First-principles data

Compound & System & Theory & Remark & Result \\
\hline
α-cristobalite SiO$_{2}$(101) surface with a single-silanol density of 4.9 nm⁻² & reaction O-WCl4* + NH3 → O-WCl3(NH2)* + HCl (co-reactant's ligand exchange; following O-H* + WCl5 → O-WCl4* + HCl; the grafted W is bonded to one O and one OH of the surface), 1.63 nm² cell & transition-state theory on rev-vdW-DF2//r2SCAN+rVV10 & r2SCAN+rVV10 missed its lab check on barriers; a lower path may exist; the products lie above the transition state; the saddle may be that of another motion & log10 of the rate constant of crossing the barrier in s⁻¹ (from the adsorbed state, 100 °C) -4.4; log10 of the rate constant of crossing the barrier in s⁻¹ (from the adsorbed state, 200 °C) -0.4; log10 of the rate constant of crossing the barrier in s⁻¹ (from the adsorbed state, 300 °C) 2.2; log10 of the rate constant of crossing the barrier in s⁻¹ (from the adsorbed state, 400 °C) 4.0 \\
clean Ge(001)-(2×1) surface & reaction SnH4(g) → SnH3* + H* (dissociative adsorption) at the two atoms of one dimer (bare Ge and bare Ge), 2.56 nm² cell & transition-state theory on HSE06-D3(BJ)//r2SCAN+rVV10 & r2SCAN+rVV10 missed its lab check on barriers; a barrierless path may exist & log10 of the rate constant of crossing the barrier in s⁻¹ (from the adsorbed state, 300 °C) 10.3; log10 of the rate constant of crossing the barrier in s⁻¹ (from the adsorbed state, 400 °C) 10.6; log10 of the rate constant of crossing the barrier in s⁻¹ (from the adsorbed state, 500 °C) 10.8 \\